Simulation summary

Crystal, Space group, Case, Method, Remark, Result
Ti2TeSe6, -, 2D form, HSE, -, calculated largest gap near EF 0.915 eV; calculated E_LUMO − E_HOMO 0.915 eV
La2OSe2 (100) surface, "Cmc21, orthorhombic", film thickness 6.2 Å, HISS+SOC, doubtful: it includes the strain energy of another functional's geometry, γ_surf 0.86 J m⁻²
Hf2SnGeO8, Pmmm, "neutral Ge-on-Sn antisite, 48-atom cell", HSE, -, mean radial displacement of the defect's first coordination shell (positive outward) -0.120 angstrom; displacement d_max of the most displaced host atom 0.132 angstrom
L10 AuCu, P4/mmm, "Ag substituting for Au, 12.5% Ag", LDA (VWN), -, electronic density of states near the Fermi level (within about 0.4 eV) 0.292 states/eV per atom
La3Pt2AuIn3, "P-62m, hexagonal", -, WC, -, electronic density of states near the Fermi level (within about 0.4 eV) 0.608 states/eV per atom
cadmium(II) selenide, "Fm-3m, cubic", "cadmium-site tellurium, 1 out of 16", r²SCAN, -, electronic density of states near the Fermi level (within about 0.4 eV) 0.152 states/eV per atom
Sr2TiMnSe6, "P-3m1, trigonal", -, GGA-PBEsol, -, total magnetic moment per atom 0.28 μB per atom
Fr2PdH6, Fm-3m, "(110) surface, 12.8 Å film", HSE, -, calculated minimum direct band gap 4.393 eV
RuSnPb, "Ima2, orthorhombic", -, r²SCAN, -, average distance from Pb to its 15 nearest neighbors 3.292 angstrom
Fe2Rh3Cu, "P-3m1, trigonal", -, GGA-PBEsol, -, enthalpy of formation 0.02 eV per atom
Ag3InAl2Se6, "I-4, tetragonal", "aluminum-site cadmium (site 3 of 3), 1 out of 4", HSE, doubtful: it includes the strain energy of another functional's geometry, substitution energy 2.16 eV
Mn3Ga2Al (100) surface, "Cmmm, orthorhombic", film thickness 7.6 Å, LDA, doubtful: it includes the strain energy of another functional's geometry, γ_surf 2.37 J m⁻²
Sr2Ca2MgAg, "P-1, triclinic", -, r²SCAN, doubtful: the cell and its end members may not have kept one structure, "E_mix (ref. SrCaAg and SrCaMg, both C2/m) 14.34 meV/atom"
Si4GeSn3, "Pmm2, orthorhombic", "neutral vacant germanium site, 32-atom supercell, referenced to the pure elements", r²SCAN, -, E_f 1.95 eV
Hg5ZnS6, P3m1, "neutral S vacancy (site 6 of 6), 36-atom cell, from the pure elements", r2SCAN+D3(BJ)-ATM, -, E_f 1.33 eV
YGaI4, "C2/m, monoclinic", -, r2SCAN+rVV10, -, average volume per atom 39.9 Å³ per atom
YInSe3, "P21/m, monoclinic", -, r²SCAN, -, average volume per atom 31.0 Å³ per atom
Sc3Zr2N4, "R-3m, rhombohedral", -, GGA-PBEsol, -, K0 171 GPa
KC2N2I, "C2/m, monoclinic", "neutral vacant nitrogen site, 24-atom supercell, referenced to the pure elements", GGA-PBEsol, -, E_f 4.64 eV
Mn2Ag2AlS6 (010) surface, "C2/m, monoclinic", film thickness 15.2 Å, HSE, -, work function 5.59 eV
TiAuAlGa, "Pmmm, orthorhombic", -, r2SCAN+rVV10, -, calculated VBM–CBM gap 0.00 eV
Sc2InF7, "Cmmm, orthorhombic", -, N12, -, 50th-percentile optical transition energy 8.064 eV
Nb4ZnSnC2, "P-6m2, hexagonal", "zinc-site copper, 1 out of 4", PET-OMat-S (machine-learned potential), -, substitution energy 0.51 eV
LaBiO2Se (010) surface, "P21/m, monoclinic", film thickness 6.1 Å, r²SCAN, -, E_vac − E_VBM 4.48 eV